First-principles data

Calculations on monoclinic AlInN4Sc2 (Cm) with HSE06 yield a calculated direct band gap of 2.704 eV.